Computed values

Task: estimate the harmonic transition-state theory on RPBE//rev-vdW-DF2 result for the reaction CCHCHCCHC* → CCHCHC* + CHC* on Rh(111).
Answer: log10 of the forward rate constant in s⁻¹ (200 °C) -1.6, log10 of the forward rate constant in s⁻¹ (300 °C) 1.1, log10 of the forward rate constant in s⁻¹ (400 °C) 3.0 and log10 of the backward rate constant in s⁻¹ (300 °C, per site at unit coverages) 2.4

Q: What does r²SCAN with HSE06 band edges give for Se-site Ge (GeSe) in zinc-blende ZnSe (F-43m) (remark: may be too deep; the host's gap may be too narrow)?
A: The transition level above valence band (+2/+1) is 0.33 eV, the transition level below conduction band (+2/+1) is 2.09 eV, the transition level above valence band (+1/0) is 0.64 eV and the transition level below conduction band (+1/0) is 1.78 eV.

Q: What does DFT-r2SCAN give for a Zn atom (bonded to 4 O; 3.96 Å from the defect) at an O vacancy (charge +2; the missing O was bonded to 2 In and 1 Zn; nearest metals In at 2.0 Å, In at 2.1 Å, Zn at 2.8 Å, Zn at 3.5 Å and Ga at 3.6 Å) in amorphous InGaZnO4 (remark: such values missed their lab check; a learned potential made the glass; includes a lasting rearrangement of the glass)?
A: The quadrupole coupling C_Q of ⁶⁷Zn is 32.6 MHz and the field-gradient asymmetry η is 0.48.

Task: estimate the rev-vdW-DF2 result for Ti(N(CH3)2) adsorbed on Si/Ti-terminated C54-TiSi2(131) (axes a < b < c).
Answer: C-N bond length within the adsorbate 1.47 Å

Task: estimate the r²SCAN+rVV10 on rescaled rev-vdW-DF2 geometries result for W in place of one Si atom 4.9 Å below the Ni/Si-terminated NiSi(111) surface (axes b < a < c) (remark: the same calculation in rev-vdW-DF2 missed its lab check on pure metals).
Answer: substitution energy (W taken from solid W, Si returned to solid Si) 3.14 eV

Q: What does binary-encounter-Bethe (BEB) theory on Hartree-Fock orbitals with an ωB97M-V threshold give for gaseous Sn(O)Me2 (name: dimethyloxotin) (remark: not checked against measurements)?
A: The electron-impact ionization rate coefficient (Maxwellian electrons, kT = 2 eV) is 5.6e-16 m³/s, the electron-impact ionization rate coefficient (Maxwellian electrons, kT = 3 eV) is 3.5e-15 m³/s, the electron-impact ionization rate coefficient (Maxwellian electrons, kT = 5 eV) is 1.9e-14 m³/s and the electron-impact ionization rate coefficient (Maxwellian electrons, kT = 10 eV) is 8.9e-14 m³/s.

Task: estimate the B2GP-PLYP-D3(BJ)//ωB97X-D3(BJ) result for the gas-phase bond fission of GaH$_3$(AsH$_3$) yielding GaH$_2$(AsH$_3$) + H (remark: not checked against measurements).
Answer: bond dissociation energy at 0 K 3.38 eV

Task: estimate the rev-vdW-DF2 on r²SCAN+rVV10 geometries result for the reaction Si-O + H2 → Si-H + H-O of one molecule with one Si-O bond in P-doped amorphous SiO2 (PSG) with eight Si atoms for every P atom (simulation cell Si$_{32}$P$_4$O$_{74}$) (for cleavage of one 1.63 Å bond selected for a low transition-state energy, where the attacked Si has 4 O neighbors and the departing O has 2 Si neighbors, with an Si–O–Si angle of 127°) (remark: barely checked against measurements; the glass is a bond-switching model; probably about 0.2 eV too low, to judge by coupled cluster on molecules).
Answer: transition-state energy (relative to the free gas and the empty glass) 1.98 eV and activation barrier (from the molecule's lowest state beside the bond) 2.09 eV

Q: What does B2GP-PLYP-D3(BJ)//ωB97X-D3(BJ) give for the gas-phase dissociative ionization e⁻ + GeH2(NCMe) → GeH(NCMe)⁺ + H + 2 e⁻ (NCMe: acetonitrile) (remark: not checked against measurements)?
A: The thermochemical threshold energy at 0 K is 8.92 eV.

Q: What does r²SCAN+rVV10 give for an isolated slab with 5 metal-atom layers built from bulk Fm-3m ZrO$_2$ in the (111) orientation (at -1.5% biaxial strain, bare, held to its symmetry) (remark: not checked against measurements; keeps its phase only while its symmetry is held)?
A: The mean bond length in cation layer 1 (counted from the surface, mean of both faces) is 2.188 Å, the mean bond length in cation layer 2 (counted from the surface, mean of both faces) is 2.187 Å and the mean bond length in cation layer 3 (counted from the surface, mean of both faces) is 2.192 Å.

Task: estimate the PBEsol (partly with r²SCAN force constants) + T-matrix and Boltzmann transport result for In-site B (BIn) in cubic InAs (F-43m) (charge q = 0, n$_{def}$ = 1×10²⁰ cm⁻³) (remark: the same calculation in r2SCAN missed its lab check; the host's gap nearly or wholly closes in this functional).
Answer: mean phonon-defect scattering rate from the mass change alone (0.5 THz) 0.058 ns⁻¹, mean phonon-defect scattering rate from the mass change alone (1 THz) 1.3 ns⁻¹, mean phonon-defect scattering rate from the mass change alone (1.5 THz) 15 ns⁻¹ and mean phonon-defect scattering rate from the mass change alone (2 THz) 40 ns⁻¹

Q: What does r²SCAN+rVV10 give for adsorbed MoCl$_5$ on Si(111):CH$_3$ with every surface Si site bearing one CH$_3$ (coverage 0.87 × 10¹⁴ cm⁻², molecular state) (remark: the gap nearly closes, so it's sensitive to the cell and method)?
A: The shortest nonbonded distance from adsorbate Cl to surface H is 2.80 Å and the largest change in Mo-Cl bond length on adsorption is 0.113 Å.

Q: What does r²SCAN+rVV10 give for polar orthorhombic (Pca21) ZrO$_2$ with La on 3.12% of the cation sites and Nb on 3.12% of the cation sites (zero stress, single Zr$_{30}$LaNbO$_{64}$ SQS, homogeneous polarization switching via Pbcm, O ions crossing the cation planes) (remark: not checked against measurements)?
A: The switching barrier is 124.8 meV per formula unit, the energy of the reversed state relative to the start, with the dopants left in place is 0.4 meV per formula unit and the spontaneous polarization (half the charge switched along c) is 66.8 μC/cm².

Task: estimate the RPBE-D3//r²SCAN+rVV10 result for SiCl$_4$ on GaN(10-10) where each outermost Ga holds one OH and each outermost N holds one H (coverage 1.01 × 10¹⁴ cm⁻², molecular state) (remark: not checked against measurements; at best metastable, as a reacted form is lower in r2SCAN+rVV10).
Answer: adsorption energy (negative if bound) -0.34 eV

Task: estimate the DLPNO-CCSD(T)/CBS//B3LYP-D4 plus ωB97M-V/SMD solvation result for the aqueous-phase reaction between H$_2$O and Si(OH)$_2$(NHSiH$_3$)(CH$_2$SiH$_3$) forming SiH$_3$(NH$_2$) and Si(OH)$_3$(CH$_2$SiH$_3$) (solutes in molecular (undissociated) form, 1 M in pure water, implicit solvation only) (remark: checked against only a few measurements).
Answer: Gibbs energy of reaction at 25 °C -36.2 kJ/mol

Task: estimate the one-shot HSE06 on r²SCAN+rVV10 orbitals and geometries result for an m-Hf$_{0.5}$Zr$_{0.5}$O$_2$ (-111) slab in vacuum (P21/c, 2 cation layers) (lateral cell dimensions optimized, areas counted as cut, Hf and Zr on alternating atomic planes, nothing adsorbed) (remark: this method missed its lab check; the k-mesh can miss a band edge).
Answer: ionisation energy (from the bulk band edge, face with the higher vacuum level) 7.97 eV and ionisation energy (from the bulk band edge, face with the lower vacuum level) 7.84 eV